Computed values

SnGa10Ag2 (No. 69) by DFT-r2SCAN → real part ε_1 of the complex permittivity for 633 nm light -42, dielectric loss factor ε″ at 633 nm wavelength 25